Calculated properties

third transition state of the Ge-Sn bond rupture mechanism in the wet etching of GeSn by aqueous OH⁻ (cluster model GeF3-SnH3), 3 further explicit waters, etchant at 1 mol/L, associative path; at this point: H transfer by B3LYP-D4/C-PCM → Ge(central)–Sn(leaving) bond length 4.886 angstrom, imaginary frequency magnitude 346 cm^-1